Calculated properties

Meep, on r²SCAN with the gap of HSE06 run on tetragonal AlLiSb4O8 in No. 117, gap: HSE06, wavelength: 193, period: 100, width: 30, height: 150 finished: polarization extinction ratio (PER) of the wire grid at 193 nm = 33.5 dB, TM transmittance of the wire-grid polarizer at 193 nm = 29 %
Meep, on r²SCAN with the gap of HSE06 run on α-MnS finished: polarization extinction ratio (PER) of the wire grid at 193 nm = 34.1 dB, TM transmittance of the wire-grid polarizer at 193 nm = 26 %